[r²SCAN] YMoC₂ (1 0 1) surface (Pnma), terminated by Y over C and Y: outer atoms move out from slab middle (Y) = -0.20 Å
[r²SCAN] Hf₄ZrC₄ (1 0 1) surface (I4/m), terminated by Hf over C and Hf: outer atoms move out from slab middle (Hf) = -0.16 Å
[r²SCAN+rVV10] B1 ScSb (1 1 0) surface, terminated by half a plane of ScSb over ScSb: outer atoms move out from slab middle (Sc) = -0.31 Å, outer atoms move out from slab middle (Sb) = 0.09 Å
[r²SCAN] CeRhAs (1 0 1) surface (Pnma), terminated by As over Rh: outer atoms move out from slab middle (As) = -0.16 Å
[r²SCAN] Sc₂Hf₃N₄ (101̄3) surface (P3̄m1), terminated by HfN over ScN: outer atoms move out from slab middle (N) = 0.00 Å, outer atoms move out from slab middle (Hf) = -0.08 Å
[r²SCAN+rVV10] AsOF (0 1 0) surface (Cc), terminated by AsF over O: outer atoms move out from slab middle (As) = 0.02 Å, outer atoms move out from slab middle (F) = 0.05 Å
[r²SCAN+rVV10] KCdCl₃ (0 0 1) surface (Pnma), terminated by Cl over Cd: outer atoms move out from slab middle (Cl) = -0.04 Å
[r²SCAN] BaYCo₂O₅ (0 1 2) surface (Pmma), terminated by half a plane of O over 2 O, 2 O, Co, Ba₂Y₂Co₂, Co, 2 O, 2 O, 2 O and 2 O: outer atoms move out from slab middle (O) = -0.15 Å